Calculated properties

At the r2SCAN+rVV10 with HSE06 band edges level, Immm Na2PtO2(011) on R-3c AlF3(01-12) shows a valence band offset Ev(film) − Ev(substrate) of 9.11 eV and a conduction band offset Ec(film) − Ec(substrate) of 1.55 eV. At the r2SCAN+rVV10 with HSE06 band edges level, I-42d AgGaSe2(101) on I-42d CdSiAs2(101), fit 2 (remark: this method missed its lab check) shows a valence band offset Ev(film) − Ev(substrate) of -0.81 eV and a conduction band offset Ec(film) − Ec(substrate) of -0.88 eV. According to r2SCAN with HSE06 band edges, BiNi on amorphous Al2O3 (remark: a learned potential made the glass; doubtful) has a hole Schottky barrier of 4.013 eV. According to r2SCAN+rVV10, Al(001) in contact with fluorite-type CoSi₂(110) has an interfacial separation of 1.94 Å. According to r2SCAN with HSE06 band edges, H-terminated diamond(001) contacted by V₂C (remark: this method failed its lab check) has an electron Schottky barrier of 4.89 eV and a hole Schottky barrier of 0.40 eV. At the r2SCAN+rVV10 with HSE06 band edges level, 1L MoS₂ on a Ru(112̄0) electrode (remark: this method failed a lab check: a barrier's change between two contacts, against spectra) shows an electron Schottky barrier of 0.962 eV and a hole Schottky barrier of 1.116 eV. According to r²SCAN, amorphous Be0.8Al0.2O1.1 on Si (remark: a learned potential made the glass; this method failed its lab check) has a ρ (insulator) of 2.464 g cm⁻³ and an ε∞ of the gate dielectric of 2.612. According to r2SCAN with HSE06 band edges, 4H-SiC(0001) contacted by HfNi₂Ga (remark: this method failed its lab check) has an electron Schottky barrier of 1.08 eV and a hole Schottky barrier of 2.06 eV. According to r²SCAN, AlGaN₂(101̄0) contacted by Tb has an interface energy E_int of -2.96 J m⁻². According to r2SCAN+rVV10 with HSE06 band edges, F-43m ZnS(110) on C2/c V2Se9(110) has a valence band offset Ev(film) − Ev(substrate) of -0.63 eV and a conduction band offset Ec(film) − Ec(substrate) of 1.24 eV. At the r2SCAN+rVV10 with HSE06 band edges level, Bi₂Se₃(0001) (R3̄m) deposited on La₂O₂Se(0001) (P3̄m1) shows a valence band offset Ev(film) − Ev(substrate) of -0.77 eV. At the r²SCAN level, a-Si₀.₆Ti₀.₄O₂/4H-SiC (remark: a learned potential made the glass) shows a ρ (insulator) of 2.410 g cm⁻³ and an ε∞ of the gate dielectric of 2.713. At the dielectric-dependent PBE0 level, amorphous Al0.5Si0.5O1.07N0.46 on GaN (remark: a learned potential made the glass) shows a computed insulator band gap of 6.415 eV. At the HSE level, MgSiAs₂(101) (I4̄2d) deposited on AgAlSe₂(101) (I4̄2d), fit 3 (remark: this method missed its lab check) shows a valence band offset Ev(film) − Ev(substrate) of 0.06 eV and a conduction band offset Ec(film) − Ec(substrate) of -0.50 eV. At the r2SCAN with HSE06 band edges level, crystalline Ta3WN4 on amorphous HfO2 with 7 O/nm² between them (remark: a learned potential made the glass; doubtful) shows a hole Schottky barrier of 2.706 eV. According to r2SCAN+rVV10 with HSE06 band edges, Pd₂B(110) (Pnnm) on top of InSe(0001) (R3m) (remark: this method failed a lab check: a barrier's change between two metals on one substrate) has an electron Schottky barrier of -0.15 eV and a hole Schottky barrier of 1.27 eV. According to r2SCAN with HSE06 band edges, InGaP₂(001) contacted by ZrNi₃ (remark: this method failed its lab check) has an electron Schottky barrier of 0.57 eV and a hole Schottky barrier of 1.16 eV. According to r2SCAN+rVV10, the AgAlSe₂(101) (I4̄2d)/AlP(100) (F4̄3m) interface has a work per unit area to separate the interface into two free surfaces of 0.97 J m⁻², a shortest interatomic distance across the interface of 2.29 Å and an interfacial dipole energy of -0.15 eV. At the r2SCAN+rVV10 with HSE06 band edges level, NbSi₂(101̄1) (P6₂22) on top of ZnSiN₂(010) (Pna2₁) (remark: this method failed a lab check: a barrier's change between two metals on one substrate) shows an electron Schottky barrier of 2.33 eV and a hole Schottky barrier of 2.55 eV. At the r2SCAN+rVV10 level, Mo(110) in contact with fluorite-type CeO₂(110) shows an interfacial separation of 1.35 Å. According to a dielectric-dependent hybrid + SOC, YAl0.5Sc0.5O3/SrGeO3 on SrTiO3(001) (remark: this method failed a lab check: barrier for electrons) has a conduction band offset Ec(second layer) − Ec(first layer) of -4.436 eV. At the r2SCAN with HSE06 band edges level, CdS(101̄0) contacted by PtSn (remark: this method failed its lab check) shows an electron Schottky barrier of 0.11 eV and a hole Schottky barrier of 2.05 eV. At the r2SCAN+rVV10 level, the NiSi₃P₄(102) (I4̄2m)/Ca₂Ga₂O₅(010) (Ima2) interface shows a work per unit area to separate the interface into two free surfaces of 1.46 J m⁻², a shortest interatomic distance across the interface of 1.66 Å and an interfacial dipole energy of 1.51 eV. According to r2SCAN+rVV10, the YSi₂(101̄1) (P6/mmm)/VB₂(101̄1) (P6/mmm) interface has a work per unit area to separate the interface into two free surfaces of 2.05 J m⁻², a shortest interatomic distance across the interface of 2.08 Å and a V_CPD of -0.56 eV.